First-principles data

Si, interstitial Au atom (Au$_{i}$) | HSE06 | nearest-neighbour Au–Si distance, charge state +1 2.42 angstrom | nearest-neighbour Au–Si distance, charge state 0 2.42 angstrom